First-principles data

hexagonal ordered Ni₂Si₀.₅Ge₀.₅ in P-6m2, #187 was studied in rVV10 (remark: doubtful: it includes the strain energy of another functional's geometry), where its heat of formation equals -0.3 eV/atom. rhombohedral Ru₂NiAgAl₄ in R-3m, #166 was studied in SevenNet-0 (machine-learned potential), where its Voigt–Reuss–Hill shear modulus equals 36.46 GPa, its VRH Young's modulus equals 101.5 GPa, its C11 equals 226.3 GPa, its C12 equals 155.0 GPa, its C13 equals 120.4 GPa and its C33 equals 182.6 GPa. 2H-carborundum in P6₃mc, #186 (started as wurtzite) was studied in PW91 (remark: doubtful: it includes the strain energy of another functional's geometry), where its ΔE relative to P3m1 equals -799.9 meV/atom. Within DFT (PBEsol), orthorhombic Co₂NiCu in Pmm2, #25 (-2.4% biaxial strain in the (001) plane) is found to have a net magnetic moment μ of 0.9 μ_B/atom. Within DFT (PBEsol), Fe2PtPd3Ni2 in Pmm2 (-0.8% biaxial strain in the (001) plane) is found to have a cell length a of 3.687 Å, a length of lattice vector b of 3.722 Å, a cell parameter along the c axis of 7.517 Å, a ρ of 11.97 g/cm³, an average nearest-neighbour interatomic distance of 2.579 Å and a shortest Pd nearest-neighbour distance of 2.536 Å. A sheet of TiSn2S3Se3 (+0.5% uniaxial strain along a shortest lattice vector) was studied in r2SCAN meta-GGA (remark: doubtful), where its EA equals 6.0 eV. Within DFT (PBEsol), a sheet of Ta2NiSe5 is found to have an average nearest-neighbour interatomic distance of 2.449 Å, a thickness excluding van der Waals radii of 4.334 Å, a cell length a of 3.431 Å, a length of lattice vector b of 15.50 Å and a mean first-shell distance at the Se site of 2.524 Å. Within SCAN, trigonal MgMnTe₂ in P-3m1, #164 (remark: not the ground state; doubtful: it includes the strain energy of another functional's geometry) is found to have a heat of formation of -0.7 eV/atom. Within DFT (PBE), In2GaAl3N6 in Cm (+1.5% biaxial strain in the (001) plane) is found to have a CBM effective mass of 0.17 m_e. Within DFT (PBEsol), hexagonal ordered Ge₀.₅Si₀.₅C in P6₃mc, #186 (on the lattice of TiSiC2) is found to have a directional harmonic mean hole mass ⟨1/m_h*⟩⁻¹ of 0.752 m_e. C15 YFe₂ in Fd-3m, #227 (-4.5% biaxial strain in the (111) plane) was studied in DFT (PBE), where its volume per atom equals 15 Å^3/atom. Within r2SCAN meta-GGA, tetragonal InNaO in P-42m, #111 is found to have a heat of formation of -0.8 eV/atom.